Computed values

When Ni2CoFeB4 (space group Pm) is calculated with LDA, the mean density of states in a window of roughly ±0.2 eV centred on EF is 0.432 states/eV per atom.
When MgRuIn (space group Amm2) (-3.6% biaxial strain in the (001) plane, other dimensions held) is calculated with GGA-PBEsol, the mean density of states in a window of roughly ±0.2 eV centred on EF is 0.417 states/eV per atom, the elastic strain energy is 43.69 meV per atom and the average in-plane stress (σxx + σyy)/2 (tensile > 0) is -12.59 GPa.
We ran r²SCAN on In2GeTe4 (space group I-4m2) and found that its mean density of states in a window of roughly ±0.2 eV centred on EF is 0.531 states/eV per atom.
We ran mTASK on α′-FeCo (uniaxially strained by -0.8% along [001]) and found that its mean density of states in a window of roughly ±0.2 eV centred on EF is 0.203 states/eV per atom, its average vF is 9.753 10⁵ m/s, its spin polarisation near the Fermi level is 10.79 % and its largest on-site spin moment is 3.032 Bohr magnetons. Experimentally, unstrained FeCo (CuZn type, Pm-3m) has an ordered moment of 3 μB (for Fe, ordered state).
When VRb2Br5 (space group I4mm) (uniaxially strained by -2.4% along [001]) is calculated with LDA (remark: doubtful: the average over energy may be far from the value at the Fermi level itself, and can even change the other way), the mean density of states in a window of roughly ±0.2 eV centred on EF is 0.887 states/eV per atom.
When Co2In (space group P63/mmc) is calculated with r²SCAN, the mean density of states in a window of roughly ±0.2 eV centred on EF is 0.894 states/eV per atom, the spin polarisation near the Fermi level is -69.60 % and the largest on-site spin moment is 2.017 Bohr magnetons.
When In2Cu2NiRhZr2 (space group P-4m2) is calculated with LDA, the mean density of states in a window of roughly ±0.2 eV centred on EF is 0.644 states/eV per atom.
We ran r²SCAN on Mo6Nb (space group R-3m) (under biaxial strain of +1.2% in the (0001) plane) and found that its mean density of states in a window of roughly ±0.2 eV centred on EF is 0.500 states/eV per atom, its elastic strain energy is 5.144 meV per atom and its average in-plane stress (σxx + σyy)/2 (tensile > 0) is 4.542 GPa.
We ran WC on CrPt (space group Pmma) (on the lattice of VPt) and found that its mean density of states in a window of roughly ±0.2 eV centred on EF is 1.050 states/eV per atom and its average vF is 2.513 10⁵ m/s.
We ran GGA-PBEsol on Ni3Ru3Ge2Si2 (space group Cm) ((010) biaxial strain, ε∥ = +1%, ε⊥ = 0) and found that its mean density of states in a window of roughly ±0.2 eV centred on EF is 0.711 states/eV per atom, its elastic strain energy is 3.191 meV per atom and its average in-plane stress (σxx + σyy)/2 (tensile > 0) is 3.641 GPa.
We ran HSE12s on Sn4Ag2Au (space group C2/m) and found that its mean density of states in a window of roughly ±0.2 eV centred on EF is 0.335 states/eV per atom.
We ran revTPSS on Zr2Al2TeSe (space group P4mm) (under biaxial strain of +2% in the (110) plane) and found that its mean density of states in a window of roughly ±0.2 eV centred on EF is 0.675 states/eV per atom, its elastic strain energy is 5.619 meV per atom and its average in-plane stress (σxx + σyy)/2 (tensile > 0) is 2.090 GPa.
When NbMo (space group Pm-3m) is calculated with AM05, the mean density of states in a window of roughly ±0.2 eV centred on EF is 0.560 states/eV per atom and the average vF is 8.705 10⁵ m/s.
We ran LDA on AgMoZr2 (space group P4/mmm) and found that its mean density of states in a window of roughly ±0.2 eV centred on EF is 0.812 states/eV per atom and its average vF is 3.868 10⁵ m/s.
We ran HSE06 on Al4CuIr3La2 (space group P-4m2) and found that its mean density of states in a window of roughly ±0.2 eV centred on EF is 0.572 states/eV per atom.
When NbV4Rh5 (space group P4/mmm) (+1.2% uniaxial strain along [100]) is calculated with r²SCAN, the mean density of states in a window of roughly ±0.2 eV centred on EF is 1.052 states/eV per atom, the elastic strain energy is 2.029 meV per atom and the σ_uniaxial (tensile > 0) is 3.661 GPa.
When W2TaS4Se2 (space group P3m1) (under biaxial strain of +2.25% in the (0001) plane) is calculated with rMGGAC (remark: doubtful: the result may have an error that comes from the set-up or the analysis), the mean density of states in a window of roughly ±0.2 eV centred on EF is 0.269 states/eV per atom.
We ran r2SCAN-L on SnTiSSe3 (space group Cm) (under biaxial strain of -1% in the (100) plane) and found that its mean density of states in a window of roughly ±0.2 eV centred on EF is 0.239 states/eV per atom.
When CrLi2NaO4 (space group I-42m) (pressurized to 5 GPa) is calculated with TASK, the mean density of states in a window of roughly ±0.2 eV centred on EF is 0.507 states/eV per atom, the spin polarisation near the Fermi level is 100 % and the largest on-site spin moment is 1.113 Bohr magnetons.
When TiCo5 (space group Cm) (-0.75% biaxial strain in the (010) plane) is calculated with r²SCAN (remark: doubtful), the mean density of states in a window of roughly ±0.2 eV centred on EF is 0.899 states/eV per atom, the spin polarisation near the Fermi level is -46.10 % and the largest on-site spin moment is 1.634 Bohr magnetons.
We ran LDA on VRh (space group Cmmm) (-3% biaxial strain in the (001) plane) and found that its mean density of states in a window of roughly ±0.2 eV centred on EF is 0.803 states/eV per atom and its average vF is 2.552 10⁵ m/s.
When Ag3Sn4 (space group P-3m1) is calculated with LAK (remark: doubtful: the average over energy may be far from the value at the Fermi level itself, and can even change the other way), the mean density of states in a window of roughly ±0.2 eV centred on EF is 0.378 states/eV per atom.
We ran r²SCAN on InPt2 (space group P6_3/mmc) (pressurized to 15 GPa) and found that its mean density of states in a window of roughly ±0.2 eV centred on EF is 0.249 states/eV per atom.
When Y6In2CN (space group P4/mmm) is calculated with OFR2, the mean density of states in a window of roughly ±0.2 eV centred on EF is 0.330 states/eV per atom.